Simulation summary

Within DFT-PBEsol, CaPdAs (P-6m2, no. 187) is found to have a stiffness matrix element C13 of 53.41 GPa, a stiffness matrix element C33 of 55.84 GPa, a stiffness matrix element C44 of 32.95 GPa, a ν_H of 0.317, a polycrystalline longitudinal sound velocity of 4.327 km/s and a polycrystalline shear wave velocity of 2.241 km/s.

Within DFT (r2SCAN), SnGeSi4N8 (I-4) is found to have a stiffness matrix element C13 of 187.2 GPa, a stiffness matrix element C33 of 299.6 GPa, a stiffness matrix element C44 of 173.4 GPa, a ν_H of 0.276, an empirically estimated Vickers hardness of 18.70 GPa and a polycrystalline longitudinal sound velocity of 9.307 km/s.

PdTl2F6 (P-3m1) was studied in DFT (LDA), where its stiffness matrix element C13 equals 40.50 GPa, its stiffness matrix element C33 equals 64.87 GPa, its stiffness matrix element C44 equals 23.01 GPa, its ν_H equals 0.335, its polycrystalline longitudinal sound velocity equals 3.079 km/s and its polycrystalline shear wave velocity equals 1.535 km/s.

Within DFT-PBEsol, MnCo7 (P-6m2, no. 187) (remark: doubtful) is found to have a stiffness matrix element C13 of 115.0 GPa, a stiffness matrix element C33 of 451.2 GPa, a stiffness matrix element C44 of 115.5 GPa, a highest spin moment of any atom of 2.355 Bohr magnetons, a ν_H of 0.262 and a polycrystalline longitudinal sound velocity of 6.513 km/s.

Fe2NiSn (P4/mmm, no. 123) was studied in hybrid DFT (HSE06), where its stiffness matrix element C13 equals 78.38 GPa, its stiffness matrix element C33 equals 201.0 GPa, its stiffness matrix element C44 equals 72.55 GPa, its highest spin moment of any atom equals 3.234 Bohr magnetons and its ν_H equals 0.294.

Ni9ZnSn2 (P4/mmm, no. 123) was studied in DFT-PBEsol, where its stiffness matrix element C13 equals 161.8 GPa, its stiffness matrix element C33 equals 249.7 GPa, its stiffness matrix element C44 equals 115.3 GPa, its highest spin moment of any atom equals 0.420 Bohr magnetons, its ν_H equals 0.315 and its polycrystalline longitudinal sound velocity equals 5.592 km/s.

Ba3SSe2 (P-3m1, no. 164) was studied in DFT (LDA), where its stiffness matrix element C13 equals 35.06 GPa, its stiffness matrix element C33 equals 68.33 GPa, its stiffness matrix element C44 equals 37.07 GPa, its ν_H equals 0.265, its polycrystalline longitudinal sound velocity equals 4.003 km/s and its polycrystalline shear wave velocity equals 2.262 km/s.

AgAuNiIn (P3m1, no. 156) was studied in hybrid DFT (HSE06), where its stiffness matrix element C13 equals 92.08 GPa, its stiffness matrix element C33 equals 167.5 GPa, its stiffness matrix element C44 equals 38.64 GPa, its ν_H equals 0.384, its polycrystalline longitudinal sound velocity equals 3.431 km/s and its polycrystalline shear wave velocity equals 1.489 km/s.